Simulation summary

MnFe3Co4 (Im-3m) | DFT-PBEsol | ωp for majority-spin electrons: 4.0 eV | majority-spin electronic density of states N_↑(EF): 0.14 per eV per atom | EPC constant λ (majority spin): 0.066 | majority-spin transport electron-phonon coupling constant: 0.064 | ħω_p (minority spin): 2.3 eV | minority-spin density of states at the Fermi level: 0.26 per eV per atom
trigonal HfRh3Zn2 (#164) | DFT-r2SCAN | ħω_p: 4.1 eV | root-mean-square Fermi velocity: 0.55 ×10⁶ m/s | D(EF) including both spins: 0.30 per eV per atom | electron–phonon coupling constant λ: 0.14 | transport electron-phonon coupling constant: 0.16 | median phonon energy weighted by α_tr²F(ω)/ω: 16 meV
TbPd2Sn (Fm-3m) | DFT-r2SCAN | ħω_p: 4.4 eV | root-mean-square Fermi velocity: 0.55 ×10⁶ m/s | D(EF) including both spins: 0.48 per eV per atom | electron–phonon coupling constant λ: 2.08 | transport electron-phonon coupling constant: 2.26 | median phonon energy weighted by α_tr²F(ω)/ω: 3.0 meV
half-Heusler MnPtSb | DFT-PBEsol | ωp for majority-spin electrons: 4.8 eV | majority-spin electronic density of states N_↑(EF): 0.25 per eV per atom | EPC constant λ (majority spin): 0.31 | majority-spin transport electron-phonon coupling constant: 0.31
L12 Zr3Al | DFT-r2SCAN | ħω_p: 3.7 eV | root-mean-square Fermi velocity: 0.41 ×10⁶ m/s | D(EF) including both spins: 0.67 per eV per atom | electron–phonon coupling constant λ: 0.45 | transport electron-phonon coupling constant: 0.44 | median phonon energy weighted by α_tr²F(ω)/ω: 17 meV
D011 nickel trialuminide | DFT-r2SCAN | ħω_p: 5.0 eV | root-mean-square Fermi velocity: 0.70 ×10⁶ m/s | D(EF) including both spins: 0.27 per eV per atom | electron–phonon coupling constant λ: 0.32 | transport electron-phonon coupling constant: 0.32 | median phonon energy weighted by α_tr²F(ω)/ω: 24 meV
PrRuGe (P4/nmm) | DFT-r2SCAN | plasma frequency along the a axis: 3.1 eV | Drude plasma energy ħω_p in the c direction: 3.5 eV
TaO (Pm-3m) | DFT-r2SCAN | ħω_p: 5.4 eV | root-mean-square Fermi velocity: 0.72 ×10⁶ m/s | D(EF) including both spins: 0.26 per eV per atom | electron–phonon coupling constant λ: 0.50 | transport electron-phonon coupling constant: 0.54 | median phonon energy weighted by α_tr²F(ω)/ω: 17 meV